Calculated properties

We ran r2SCAN+D3(BJ)-ATM on a neutral F interstitial in Ag5InF8 (I-4) (28-atom cell) and found that its net spin magnetic moment per cell is 0.999 μ_B and its maximum site-projected spin moment is 0.333 μ_B.
When V_Ir⁰ (site 1 of 2) in Sc₃IrO₆ (No. 148) (supercell size: 40 atoms) is calculated with LDA (remark: doubtful: the moment doesn't fit the electron count, so bands are partly filled on this k-mesh), the net spin magnetic moment per cell is 0.686 μ_B and the maximum site-projected spin moment is 0.416 μ_B.
When a neutral Se vacancy (next to 3 Ba, 1 Ca and 2 Sr) in Ba2SrCaSe4 (P2/m) (32-atom cell) is calculated with DD-r2SCANH (remark: doubtful), the net spin magnetic moment per cell is 0.000 μ_B.
When Ga substituting for S in Ag2SO3 (P21/c) (1 in 8) is calculated with PBEsol (remark: doubtful: the moment doesn't fit the electron count, so bands are partly filled on this k-mesh), the net spin magnetic moment per cell is 0.553 μ_B and the maximum site-projected spin moment is 0.110 μ_B.
When Se substituting for N in Al6C3N2 (R-3m) (1 in 8) is calculated with r2SCAN+D4 (remark: doubtful), the net spin magnetic moment per cell is 0.125 μ_B and the maximum site-projected spin moment is 0.004 μ_B.
When N_O (site 1 of 3) in B-V₂O₅ (N doping level: 10%) is calculated with PBEsol, the net spin magnetic moment per cell is 1 μ_B and the maximum site-projected spin moment is 0.582 μ_B.
We ran PBEsol on Sn_As (site 2 of 2) in In₇P₃As₄ (No. 146) (1/8 substitution) (remark: doubtful) and found that its net spin magnetic moment per cell is 0.154 μ_B and its maximum site-projected spin moment is 0.022 μ_B.
We ran r2SCAN+rVV10 on V_F⁰ (4-fold site) in AgNi₂GaF₈ (No. 65) (supercell size: 24 atoms) and found that its net spin magnetic moment per cell is 7 μ_B and its maximum site-projected spin moment is 1.757 μ_B.
We ran r2SCAN on Cd_Na in NaHF₂ (No. 166) (1/8 substitution) and found that its net spin magnetic moment per cell is 1 μ_B and its maximum site-projected spin moment is 0.377 μ_B.
We ran HSE06+D3(BJ) on P_S (site 2 of 4) in Nb₂MoVS₈ (No. 187) (1/24 substitution) (remark: doubtful) and found that its net spin magnetic moment per cell is 8.806 μ_B.
We ran PBEsol on As_W in wolframite NiWO₄ (As doping level: 25%) (remark: not the ground state) and found that its net spin magnetic moment per cell is 7 μ_B and its maximum site-projected spin moment is 1.461 μ_B.
When Sb_Te in MnZn₃Te₄ (No. 111) (1/16 substitution) is calculated with r2SCAN (remark: doubtful), the net spin magnetic moment per cell is 0.923 μ_B.
We ran RS-DDH on Rb_Ba in scheelite-type BaWO₄ (No. 88) (1/4 substitution) and found that its net spin magnetic moment per cell is 1 μ_B and its maximum site-projected spin moment is 0.244 μ_B.
When Hᵢ⁰ in Cs₂PdH₄ (No. 136) (supercell size: 28 atoms) is calculated with LAK, the net spin magnetic moment per cell is 1 μ_B and the maximum site-projected spin moment is 0.336 μ_B.
When vanadium replacing Ga (site 2 of 2) in 3R-GaSe (V doping level: 25%) is calculated with LDA (remark: doubtful: the moment doesn't fit the electron count, so bands are partly filled on this k-mesh), the net spin magnetic moment per cell is 2.174 μ_B and the maximum site-projected spin moment is 2.492 μ_B.
We ran PBEsol on Cu_Zn (site 1 of 2) in Mg₂CdZn₂O₅ (No. 44) (1/10 substitution) and found that its net spin magnetic moment per cell is 1 μ_B and its maximum site-projected spin moment is 0.572 μ_B.
We ran r2SCAN on a neutral F vacancy in PdAg2F6 (P-31m) (27-atom cell) and found that its net spin magnetic moment per cell is 1 μ_B and its maximum site-projected spin moment is 0.539 μ_B.
When Sn_Zn (site 4 of 7) in MgZn₇O₈ (No. 160) (1/21 substitution) is calculated with r2SCAN, the net spin magnetic moment per cell is 0.000 μ_B and the maximum site-projected spin moment is 0.000 μ_B.
We ran PBEsol on a neutral In vacancy (site 5 of 6) in In6NP3As2 (Pm) (24-atom cell) (remark: doubtful) and found that its net spin magnetic moment per cell is 0.333 μ_B and its maximum site-projected spin moment is 0.133 μ_B.
We ran LDA on As_In⁰ in InGa₂As₃ (No. 25) (supercell size: 24 atoms) and found that its net spin magnetic moment per cell is 0.000 μ_B and its maximum site-projected spin moment is 0.000 μ_B.
We ran PBEsol on Sb_Zr in monoclinic ZrO₂ (No. 14) (1/16 substitution) and found that its net spin magnetic moment per cell is 1 μ_B and its maximum site-projected spin moment is 0.180 μ_B.
When Hg_In (site 3 of 4) in In₂AlPSb₂ (No. 156) (1/16 substitution) is calculated with AM05 (remark: doubtful: the moment doesn't fit the electron count, so bands are partly filled on this k-mesh), the net spin magnetic moment per cell is 0.726 μ_B and the maximum site-projected spin moment is 0.058 μ_B.
We ran optB88-vdW on Bi substituting for Ge in MnGeO3 (C2/c) (1 in 8) (remark: not the ground state) and found that its net spin magnetic moment per cell is 39 μ_B and its maximum site-projected spin moment is 4.558 μ_B.
We ran r2SCAN+rVV10 on Al_P⁰ in lacroixite (NaAlPO₄F) (supercell size: 48 atoms) and found that its net spin magnetic moment per cell is 2 μ_B and its maximum site-projected spin moment is 0.422 μ_B.
We ran BEEF-vdW on Pb_Ga in KGaPo₂ (No. 140) (1/8 substitution) (remark: doubtful) and found that its net spin magnetic moment per cell is 0.486 μ_B and its maximum site-projected spin moment is 0.038 μ_B.
When Er_Y in Y₂C₃N₆ (No. 12) (Er doping level: 25%) is calculated with PBEsol, the net spin magnetic moment per cell is 3 μ_B and the maximum site-projected spin moment is 2.808 μ_B.
We ran r2SCAN on Bi_Sn in K2NiF4-type Ba₂SnO₄ (1/5 substitution) and found that its net spin magnetic moment per cell is 1 μ_B and its maximum site-projected spin moment is 0.220 μ_B.
When Fᵢ⁰ in AcGaF₆ (No. 166) (supercell size: 24 atoms) is calculated with r2SCAN, the net spin magnetic moment per cell is 1 μ_B and the maximum site-projected spin moment is 0.448 μ_B.
When Ru_Cd in cinnabar CdTe (No. 152) (1/12 substitution) is calculated with PBEsol (remark: doubtful: the moment doesn't fit the electron count, so bands are partly filled on this k-mesh), the net spin magnetic moment per cell is 1.888 μ_B and the maximum site-projected spin moment is 1.161 μ_B.
We ran PBEsol on As_S (next to 4 Mg) in Mg₃Cd₃S₂Se₄ (No. 156) (1/8 substitution) and found that its net spin magnetic moment per cell is 1 μ_B and its maximum site-projected spin moment is 0.361 μ_B.
When P_Se (site 2 of 4) in Cd₃SSe₂ (No. 156) (P doping level: 8.33%) is calculated with PBEsol+D3 (remark: doubtful: the moment doesn't fit the electron count, so bands are partly filled on this k-mesh), the net spin magnetic moment per cell is 0.555 μ_B and the maximum site-projected spin moment is 0.172 μ_B.
We ran TASK on Ge_Nb in tetragonal KNbO₃ (1/8 substitution) and found that its net spin magnetic moment per cell is 0.999 μ_B and its maximum site-projected spin moment is 0.177 μ_B.